Computed values

* MoFe₂B₄ (Immm), (001) surface, 6.3 Å film: PBEsol mean density of states in a window of roughly ±0.2 eV centred on EF 0.576 states/eV per atom, spin polarization around the Fermi energy -26.53 %, largest atomic spin magnetic moment 1.566 μB